Computed values

Task: estimate the r²SCAN result for a Ti substitutional on Hf (Ti<sub>Hf</sub>) in ordered Hf<sub>0.5</sub>Zr<sub>0.5</sub>O<sub>2</sub> (space group Pc, no. 7) (total spin moment of 0 μB in the 0 charge state and 1 μB in the -1 charge state) (remark: such values missed their lab check).
Answer: reorganisation energy λ for q = 0, starting at the q = -1 equilibrium geometry 0.93 eV, S (q = 0, from the q = -1 geometry) 17, effective phonon frequency ħΩ for charge state 0 in the 0/-1 configuration coordinate diagram 47 meV, reorganisation energy λ for q = -1, starting at the q = 0 equilibrium geometry 0.90 eV, S (q = -1, from the q = 0 geometry) 18 and effective phonon frequency ħΩ for charge state -1 in the 0/-1 configuration coordinate diagram 44 meV

Q: What does r²SCAN give for a N substitutional on O (N<sub>O</sub>) in tetragonal GeO<sub>2</sub> (total magnetic moment 0 μB for q = +5 and 1 μB for q = +4, metastable configuration at q = +5) (remark: it has rearranged away from the named sites; the same atoms are lower as another defect; an unsure charge correction; one charge would lose its carrier to a band; from an extrapolated curve; such values missed their lab check)?
A: The reorganisation energy λ for q = +5, starting at the q = +4 equilibrium geometry is 1.13 eV and the S (q = +5, from the q = +4 geometry) is 26.